{"compound": "initially clean anatase TiO2(101) after adsorption of 5.2 HCl/nm²", "system": "1.16 nm² cell", "method": "RPBE//r²SCAN+rVV10", "ΔE_vac vs. the unmodified surface (referenced to the potential deep in the slab) [eV]": 0.83}
{"compound": "restructured a-SiO2 with OH groups after adsorption of 1.4 HF molecules per nm²", "system": "1.45 nm² cell", "method": "RPBE//r²SCAN+rVV10", "remark": "a rebuilt layer, which a real surface needn't reach; one patch of a glass that a learned potential made", "ΔE_vac vs. the unmodified surface (referenced to the potential deep in the slab) [eV]": 0.23}
{"compound": "initially bare HfO2(-111) (monoclinic phase) + 5.3 HBr/nm² adsorbed", "system": "1.31 nm² cell", "method": "RPBE//r²SCAN+rVV10", "remark": "a rebuilt layer, which a real surface needn't reach", "ΔE_vac vs. the unmodified surface (referenced to the potential deep in the slab) [eV]": 1.32}
{"compound": "fluorinated In2O3(111) in the bixbyite structure, with 3.4 bridging F nm⁻², after replacing 2.3 O nm⁻² by 2 F each", "system": "1.78 nm² cell", "method": "RPBE//r²SCAN+rVV10", "remark": "a rebuilt layer, which a real surface needn't reach", "ΔE_vac vs. the unmodified surface (referenced to the potential deep in the slab) [eV]": 0.31}
{"compound": "clean (2×2) adatom-reconstructed Si(111) surface, with rest atoms, after uptake of 7.8 H atoms/nm²", "system": "1.53 nm² cell", "method": "HSE06//r²SCAN+rVV10", "remark": "a rebuilt layer, which a real surface needn't reach; r2SCAN+rVV10 missed its lab check on level shifts", "ΔE_vac vs. the unmodified surface (referenced to the potential deep in the slab) [eV]": -0.22}
{"compound": "hydroxylated monoclinic ZrO2(-111) with a bridging OH coverage of 4.5 per nm², in which 1.5 OH per nm² have been replaced by F", "system": "1.33 nm² cell", "method": "RPBE//r²SCAN+rVV10", "ΔE_vac vs. the unmodified surface (referenced to the potential deep in the slab) [eV]": 0.14}
{"compound": "Si0.5Ge0.5(100)-(2×1), with one H on each dimer atom, after adsorbing 1.6 HCl per nm²", "system": "1.23 nm² cell", "method": "rev-vdW-DF2//r²SCAN+rVV10", "remark": "a rebuilt layer, which a real surface needn't reach; one random arrangement of the alloy; r2SCAN+rVV10 missed its lab check on level shifts", "ΔE_vac vs. the unmodified surface (referenced to the potential deep in the slab) [eV]": 0.34}
{"compound": "rearranged form of bare β-Si3N4(0001), after replacing 2 N by 3 O at 4.0 places per nm²", "system": "1.50 nm² cell", "method": "RPBE//r²SCAN+rVV10", "remark": "a rebuilt layer, which a real surface needn't reach", "ΔE_vac vs. the unmodified surface (referenced to the potential deep in the slab) [eV]": 0.27}
{"compound": "MoS2 monolayer with F on 5.7 S sites per nm²", "system": "1.40 nm² cell", "method": "RPBE//r²SCAN+rVV10", "remark": "a rebuilt layer, which a real surface needn't reach", "ΔE_vac vs. the unmodified surface (referenced to the potential deep in the slab) [eV]": -0.19}
{"compound": "AlN(10-10) slab with 4.3 HBr per nm² adsorbed on its originally bare surface", "system": "0.93 nm² cell", "method": "HSE06//r²SCAN+rVV10", "ΔE_vac vs. the unmodified surface (referenced to the potential deep in the slab) [eV]": 1.67}
{"compound": "restructured a-Al2O3 with OH groups after adsorption of 3.6 HCl molecules per nm²", "system": "1.11 nm² cell", "method": "HSE06//r²SCAN+rVV10", "remark": "a rebuilt layer, which a real surface needn't reach; one patch of a glass that a learned potential made", "ΔE_vac vs. the unmodified surface (referenced to the potential deep in the slab) [eV]": 1.97}
{"compound": "hydroxylated wurtzite ZnO(0001) carrying 5.6 μ-OH per nm², after 5.5 HCl per nm² were adsorbed", "system": "1.08 nm² cell", "method": "rev-vdW-DF2//r²SCAN+rVV10", "remark": "a rebuilt layer, which a real surface needn't reach; the polar slab has an unscreened field", "ΔE_vac vs. the unmodified surface (referenced to the potential deep in the slab) [eV]": 2.67}
{"compound": "I-exchanged Ge(111):H (one H per top Ge atom) with 7.2 H per nm² converted to I", "system": "1.25 nm² cell", "method": "HSE06//r²SCAN+rVV10", "remark": "r2SCAN+rVV10 missed its lab check on level shifts", "ΔE_vac vs. the unmodified surface (referenced to the potential deep in the slab) [eV]": 0.80}
{"compound": "HF/β-Ga2O3(010) (reconstructed, initially bare, HF coverage 0.7 nm⁻²)", "system": "1.37 nm² cell", "method": "HSE06//r²SCAN+rVV10", "remark": "a rebuilt layer, which a real surface needn't reach", "ΔE_vac vs. the unmodified surface (referenced to the potential deep in the slab) [eV]": -0.30}
{"compound": "InP(110) slab with 4.1 HCl per nm² adsorbed on its originally bare surface", "system": "1.47 nm² cell", "method": "rev-vdW-DF2//r²SCAN+rVV10", "remark": "r2SCAN+rVV10 missed its lab check on level shifts", "ΔE_vac vs. the unmodified surface (referenced to the potential deep in the slab) [eV]": 1.19}